Computed values

Heusler Co$_{2}$MnSb (Fm$\bar{3}$m) by DFT (PBEsol) (remark: doubtful) => density of states within about 0.2 eV of the Fermi energy 0.527 states/eV per atom, spin polarization P close to the Fermi level -15.09 %
rhombohedral AuPd (R$\bar{3}$m), silver substitutional on gold, biaxial ε$_{∥}$ = +0.8% in (0001) ({111} in cubic indices), 12.5% Ag by DFT (PBEsol) (remark: doubtful) => density of states within about 0.4 eV of the Fermi energy 0.663 states/eV per atom
rhombohedral HfTiCN(11$\bar{2}$0) surface (R3m), 4.7 Å thick film by r2SCAN meta-GGA (remark: doubtful: it includes the strain energy of another functional's geometry) => surface energy γ 3.50 J/m^2
rhombohedral AlInO$_{3}$ (R$\bar{3}$c) by SevenNet-l3i5 (machine-learned potential) => shear modulus (VRH average) 60.89 GPa, E$_{VRH}$ 163.3 GPa, elastic stiffness coefficient c$_{11}$ 290.0 GPa, elastic stiffness coefficient c$_{12}$ 224.1 GPa, elastic stiffness coefficient c$_{13}$ 69.58 GPa, elastic stiffness coefficient c$_{33}$ 270.8 GPa
orthorhombic SiGe(100) surface (Ama2), hydrogen-terminated film, 3.9 Å thick by r2SCAN meta-GGA => IP 5.14 eV
monoclinic Cd$_{4}$S$_{2}$SeTe(010) surface (Cm), 8.6 Å thick film by r2SCAN meta-GGA => mean NN distance 2.554 Å, distance between the top and bottom atomic planes of the slab 7.612 Å, shortest interatomic contact 2.454 Å
rock-salt EuO(001) surface, 5.1 Å thick film by DFT-LDA (remark: doubtful) => density of states within about 0.2 eV of the Fermi energy 0.377 states/eV per atom, spin polarization P close to the Fermi level 97.88 %
trigonal LuLaO$_{3}$(11$\bar{2}$0) surface (P3m1), 5.6 Å thick film by DFT (PBE) => IP 4.13 eV
InSbSe$_{3}$, phosphorus substitutional on selenium (next to 3 Sb) in a sheet, x_P = 16.7% by r²SCAN+D3(BJ) (remark: doubtful) => work function φ 6.17 eV
cubic Mo$_{2}$Hf (Fd$\bar{3}$m), neutral hafnium vacancy, supercell of 24 atoms by DFT (PBEsol) => density of states within about 0.4 eV of the Fermi energy 0.770 states/eV per atom
TiW4 (C2/m), (100) surface, 19.4 Å film by DFT (PBE) => mean NN distance 2.671 Å, distance between the top and bottom atomic planes of the slab 17.74 Å, shortest interatomic contact 2.541 Å
rhombohedral RuTi (R$\bar{3}$m) by DFT (PBEsol) => density of states within about 0.4 eV of the Fermi energy 0.283 states/eV per atom, directionally averaged bare plasma frequency 4.970 eV, ħω_p,ab 4.971 eV, Drude ħω_p (c-axis component) 4.966 eV, directionally averaged resistivity–mean free path product 14.54 10⁻¹⁶ Ω m², in-plane ρλ product 14.53 10⁻¹⁶ Ω m²
Ti2MoWS8 (Pm) by DFT (PBEsol) => density of states within about 0.4 eV of the Fermi energy 0.291 states/eV per atom
orthorhombic WTaN$_{2}$ (Pmm2), neutral interstitial hydrogen atom, supercell of 32 atoms by r²SCAN+rVV10 => density of states within about 0.4 eV of the Fermi energy 0.378 states/eV per atom
brucite (MgH$_{2}$O$_{2}$), 2D sheet, layer number N = 1 by PBE+D3(BJ) => hole eff. mass (directional harmonic avg.) 1.126 mₑ
monoclinic Pt$_{2}$GeSi (P2$_{1}$/c) by DFT-LDA => calculated E$_{g}$ 0.00 eV